NbMnFeGa [P-43m], on the lattice of VMnFeGa by DFT-PBEsol -> spin polarization near the Fermi level -45.17 %, highest spin magnetic moment among all atomic sites 0.770 Bohr magnetons